formula, symmetry, system, method, remark, result
BaMgLaRuO6, I-4, -, DFT-r2SCAN, not the ground state, unit cell dimension a 5.605 angstrom; lattice constant c 8.062 angstrom
CsCr5Se8, C2/m, -, DFT-r2SCAN, -, unit cell dimension a 19.04 angstrom; b 3.694 angstrom; lattice constant c 9.232 angstrom
Y3Pd4Ga4, C2/m, "Sn substituting for Ga, 1 in 12", DFT-r2SCAN, -, unit cell dimension a 8.215 angstrom; b 14.28 angstrom; lattice constant c 4.175 angstrom; mean distance between the dopant and its 10 nearest neighbours 2.940 angstrom; relative change in volume per atom 1.313 %
Ti3Mo2Si3C8, P3m1, "Al substitutional on Si (site 1 of 3), 16.7% Al", DFT-r2SCAN, -, unit cell dimension a 3.198 angstrom; lattice constant c 21.89 angstrom; mean distance between the dopant and its 4 nearest neighbours 1.996 angstrom; relative change in volume per atom 0.979 %
Sc6As5Te, C2/m, -, DFT-r2SCAN, -, unit cell dimension a 6.798 angstrom; b 11.75 angstrom; lattice constant c 6.790 angstrom
Ba8La, I4/mmm, -, DFT-r2SCAN, -, unit cell dimension a 12.99 angstrom; lattice constant c 6.528 angstrom; calculated density 3.730 g/cc; nearest-neighbor distance averaged over all atoms 4.194 angstrom; smallest interatomic separation 4.156 angstrom
Hf5Si3, P63/mcm, "Fe substitutional on Si, 1 in 12", DFT-r2SCAN, -, unit cell dimension a 7.854 angstrom; lattice constant c 5.510 angstrom; mean distance between the dopant and its 11 nearest neighbours 2.856 angstrom; relative change in volume per atom 0.256 %
Mn5Al8, R3m, "As substitutional on Al (next to 9 Al and 3 Mn), 1 in 16", DFT-PBEsol, -, unit cell dimension a 12.56 angstrom; lattice constant c 7.532 angstrom; mean distance between the dopant and its 12 nearest neighbours 2.585 angstrom; relative change in volume per atom 0.510 %
Al7N4P3, Cm, "O substitutional on P (site 3 of 3), 1 in 6", DFT-r2SCAN, -, unit cell dimension a 14.67 angstrom; b 3.325 angstrom; lattice constant c 8.257 angstrom; relative change in volume per atom -3.009 %
ordered InP0.2As0.6Sb0.2, C2, "Si substitutional on As (site 2 of 3), 1 in 9", DFT-r2SCAN, -, unit cell dimension a 6.137 angstrom; b 30.94 angstrom; lattice constant c 4.332 angstrom; mean distance between the dopant and its 4 nearest neighbours 2.572 angstrom; relative change in volume per atom -0.201 %
Nb2Cr3Fe, R-3m, "Ti substituting for Nb, 1 in 8", DFT-r2SCAN, -, unit cell dimension a 4.797 angstrom; lattice constant c 12.34 angstrom; mean distance between the dopant and its 16 nearest neighbours 2.882 angstrom; relative change in volume per atom -0.542 %
FePt3, P4/mmm, "Zn substitutional on Fe, 1 in 8", DFT-PBEsol, -, unit cell dimension a 3.868 angstrom; lattice constant c 3.834 angstrom; mean distance between the dopant and its 12 nearest neighbours 2.741 angstrom; relative change in volume per atom 0.114 %
Ir5ZnAl4, P4/mmm, -, DFT-r2SCAN, -, unit cell dimension a 2.991 angstrom; lattice constant c 14.99 angstrom
ScTaGa, P4/nmm, -, DFT-r2SCAN, -, unit cell dimension a 3.926 angstrom; lattice constant c 7.526 angstrom; calculated density 8.466 g/cc; nearest-neighbor distance averaged over all atoms 2.806 angstrom; smallest interatomic separation 2.776 angstrom
AlB2 (aluminium diboride), P6/mmm, "Si substitutional on Al, 1 in 8", DFT-r2SCAN, -, unit cell dimension a 2.994 angstrom; lattice constant c 3.290 angstrom; mean distance between the dopant and its 12 nearest neighbours 2.399 angstrom; relative change in volume per atom 0.748 %
Sc4InSnC2, P-6m2, "Nb substituting for Sc (site 1 of 2), 1 in 16", DFT-r2SCAN, -, unit cell dimension a 3.354 angstrom; lattice constant c 14.89 angstrom; mean distance between the dopant and its 3 nearest neighbours 2.119 angstrom; relative change in volume per atom -1.238 %
ordered PbSnSe0.5Te1.5, Cmmm, -, DFT-r2SCAN, -, unit cell dimension a 9.020 angstrom; b 12.72 angstrom; lattice constant c 4.512 angstrom; calculated density 7.145 g/cc; nearest-neighbor distance averaged over all atoms 3.143 angstrom; mean nearest-neighbour (NN) distance of tellurium for a coordination number of 6 3.211 angstrom
HfZr2Co3, P-3m1, -, DFT-r2SCAN, -, unit cell dimension a 4.519 angstrom; lattice constant c 11.08 angstrom
ordered In0.25Ga0.75Te0.25Se0.75, P3m1, "Bi substitutional on Te, 1 in 4", r²SCAN+D3(BJ), -, unit cell dimension a 3.879 angstrom; lattice constant c 16.82 angstrom; mean distance between the dopant and its 3 nearest neighbours 2.728 angstrom; relative change in volume per atom -0.102 %
LiBC2O4F2, Cmcm, -, DFT-HSE06, -, unit cell dimension a 6.401 angstrom; b 11.72 angstrom; lattice constant c 6.438 angstrom
delafossite silver aluminium oxide, R-3m, "Te substitutional on Ag, 25% Te", DFT-r2SCAN, -, unit cell dimension a 2.882 angstrom; lattice constant c 18.90 angstrom; mean distance between the dopant and its 2 nearest neighbours 2.170 angstrom; relative change in volume per atom 3.008 %
CdZn6Te7, R3m, "Cl substitutional on Te (site 6 of 7), 14.3% Cl", DFT-r2SCAN, -, unit cell dimension a 4.383 angstrom; lattice constant c 73.67 angstrom; mean distance between the dopant and its 4 nearest neighbours 2.605 angstrom; relative change in volume per atom -0.984 %
AlB2-type magnesium diboride, P6/mmm, "Y substitutional on Mg, 1 in 8", DFT-r2SCAN, -, unit cell dimension a 3.095 angstrom; lattice constant c 3.592 angstrom; mean distance between the dopant and its 12 nearest neighbours 2.579 angstrom; relative change in volume per atom 4.120 %
InO (indium(II) oxide), I4/mmm, "Pb substitutional on In, 10% Pb", DFT-r2SCAN, -, unit cell dimension a 3.939 angstrom; lattice constant c 9.736 angstrom; mean distance between the dopant and its 4 nearest neighbours 2.308 angstrom; relative change in volume per atom 3.681 %